[r2SCAN+rVV10] trigonal BiThTe₂ (#164) (remark: the crystal is unstable): energy of decomposition releasing solid tellurium = 0.65 eV per Te atom
[r2SCAN+rVV10] TlSe-type In₀.₅Ga₀.₅Te (remark: the crystal is unstable): energy of decomposition releasing solid tellurium = 0.52 eV per Te atom
[r2SCAN+rVV10] chalcopyrite CuGaTe2 (I-42d): energy of decomposition releasing solid tellurium = 0.43 eV per Te atom, relative mass loss Δm/m0 for the first Te removal step = 39.4 %
[r2SCAN+rVV10] orthorhombic MgGaSbTe (#25) (remark: the crystal is unstable): energy of decomposition releasing solid tellurium = 1.36 eV per Te atom